Calculated properties

* Ba4Co4SiGe3 (I4mm): SOGGA (remark: doubtful: it includes the strain energy of another functional's geometry) mixing energy relative to BaCoSi and BaCoGe in the P4/nmm structure 0.061 meV per atom